Calculated properties

Q: What does r²SCAN ΔSCF on r²SCAN+rVV10 geometries give for an F atom (bonded to Ga of the surface) of the adsorbed product of the step WF6 → WF5* + F* on pristine GaN (101̄0) facet (θ = 1.01 nm⁻²) (remark: its lab check passed, but had no case like this; the product may have lower forms)?
A: The core-level F 1s binding energy (from the vacuum level of the adsorbate-free surface, calibrated to one measured line) is 688.80 eV.

Task: estimate the PBEsol ΔSCF on r²SCAN+rVV10 geometries result for an F atom (in F6Mo; bonded to Mo; one of 4 alike) of reacted MoF6 (split into F5MoO (with O from the slab, on Ga) and F (on Ga)) on hydroxylated β-Ga₂O₃(010) (5.8 terminal OH/nm², 5.8 bridging OH/nm²) (θ = 0.73 nm⁻²) (remark: its lab check passed, but had no case like this; other products may be lower).
Answer: core-level F 1s binding energy (from the vacuum level of the adsorbate-free surface, calibrated to one measured line) 689.69 eV